{"formula": "VFeCoBe", "sg": "F-43m", "case": "temperature: 300", "xc": "HSE06", "lattice thermal conductivity along c at 300 K by the Boltzmann equation in HSE06 [W/(m K)]": 83.17}
{"formula": "Be2AsN3", "sg": "Imm2", "xc": "HSE06", "magnetic moment [μB per atom]": 0.00}
{"formula": "LiHoMgWN4", "sg": "Pc", "xc": "HSE06", "remark": "4f levels left out", "calculated least direct gap [eV]": 4.26, "calculated band gap with spin-orbit coupling [eV]": 3.75}
{"formula": "CsInSb3As", "sg": "Pnma", "xc": "r2SCAN", "density [g/cm³]": 5.24, "energy above competing phases [meV/atom]": -14, "cohesive energy [eV/atom]": 2.64}
{"formula": "Ta9C5", "sg": "R-3m", "xc": "PBEsol", "magnetic moment [μB per atom]": 0.00}
{"formula": "VRu2Rh8Ir", "sg": "I4/mmm", "xc": "r2SCAN, from the optical spectrum", "plasma energy of the free electrons [eV]": 6.12}
{"formula": "YScO3", "sg": "P63cm", "xc": "Slack's formula on r2SCAN's elastic constants", "lattice thermal conductivity at 300 K by Slack's formula [W/(m K)]": 5.7, "experiment": "YScO3 (cubic sesquioxide, Ia-3): thermal conductivity = 4.1 W/(m K) (single crystal, undoped)"}
{"formula": "ScPt2Ge", "sg": "Cmcm", "xc": "linear response in r2SCAN", "electron-phonon coupling λ in r2SCAN": 0.39}
{"formula": "WP", "sg": "P42mc", "xc": "the Boltzmann equation for a metal (r2SCAN, scaled by Ziman's formula, with PBEsol's spin-orbit correction)", "phonon-limited resistivity at 77 K by Ziman's formula in r2SCAN, with any correction for spin-orbit coupling [μΩ cm]": 2.62}
{"formula": "ZrPd5Si", "sg": "P4/mmm", "xc": "r2SCAN", "root-mean-square Fermi velocity [10⁵ m/s]": 4.64, "plasma frequency along a [eV]": 3.01, "plasma frequency along b [eV]": 3.01, "plasma frequency along c [eV]": 2.76}
{"formula": "La14Ti12O45", "sg": "P1", "xc": "r2SCANh", "volume [Å³ per atom]": 12.3}
{"formula": "Y4Si3H4Br4F10", "sg": "P-1", "xc": "r2SCAN with independent particles and HSE06's gap, where absorption reaches 1 per μm", "remark": "by direct transitions alone, 0.13 eV above the indirect gap", "photon energy at which absorption reaches 1 per μm [eV]": 3.24}